PBEsol run on L12 Pt3In (space group Pm-3m), Fe_In center, 1 in every 8 substituted finished: electronic density of states near the Fermi level (within about 0.4 eV) = 0.689 states/eV per atom, degree of spin polarisation around EF = 2.08 %, max. atomic spin moment ms = 3.386 Bohr magnetons
PET-MAD-S 1.6 (machine-learned potential) run on CuAu5Sn4 (space group I4) (remark: without LO-TO splitting) finished: top zone-centre optical mode = 174 cm-1